DFT results

CsCl-type LaAg (Pm-3m) by BEEF-vdW -> average DOS within approximately ±0.2 eV of the Fermi level 1.175 states/eV per atom, Fermi-surface average of v_F 4.066 10⁵ m/s, free-carrier plasma energy averaged over all directions 4.573 eV, mean ρ_0 × λ over crystal directions 11.90 10⁻¹⁶ Ω m²
AlZn₂Au₃ (Cmmm) by PBEsol -> average DOS within approximately ±0.2 eV of the Fermi level 0.221 states/eV per atom
D1a Ni₄Mo, +1.5% biaxial strain in the (001) plane by TM -> average DOS within approximately ±0.2 eV of the Fermi level 1.012 states/eV per atom
Ag₃RuY₄ (P4/mmm) by LDA -> average DOS within approximately ±0.2 eV of the Fermi level 0.720 states/eV per atom
WOBr₃ (C2/m), +2% uniaxial strain along [100], other dimensions held by r²SCAN+rVV10 -> average DOS within approximately ±0.2 eV of the Fermi level 0.891 states/eV per atom
TaRh2Cu (Fm-3m) by HISS+SOC -> average DOS within approximately ±0.2 eV of the Fermi level 0.138 states/eV per atom
CuAu₃ (Pm3̄m) by LDA (remark: doubtful: the k-mesh, or the interpolation on it, may be too coarse) -> average DOS within approximately ±0.2 eV of the Fermi level 0.305 states/eV per atom, Fermi-surface average of v_F 8.158 10⁵ m/s
ordered Mg₀.₂₅Cd₀.₇₅ (I4/mmm) by PBEsol -> average DOS within approximately ±0.2 eV of the Fermi level 0.357 states/eV per atom, free-carrier plasma energy averaged over all directions 9.215 eV, ħω_p,ab 9.138 eV, free-carrier plasma energy in the c direction 9.368 eV, mean ρ_0 × λ over crystal directions 8.268 10⁻¹⁶ Ω m², in-plane ρλ product 8.450 10⁻¹⁶ Ω m²
Sc₃Si₂ (P4/mbm) by r2SCAN -> average DOS within approximately ±0.2 eV of the Fermi level 0.930 states/eV per atom
Cu2Zn3 (P-3m1) by LDA -> average DOS within approximately ±0.2 eV of the Fermi level 0.349 states/eV per atom
Ta₅Ge (Cmmm), on the lattice of Ta5Sn by r2SCAN -> average DOS within approximately ±0.2 eV of the Fermi level 0.637 states/eV per atom
AgGeSeS₂ (C2/m), +3% biaxial strain in the (001) plane by HSE06+D3(BJ) -> average DOS within approximately ±0.2 eV of the Fermi level 0.412 states/eV per atom, strain energy E_s 7.166 meV/atom, ⟨σ_∥⟩ (tension positive) 1.697 GPa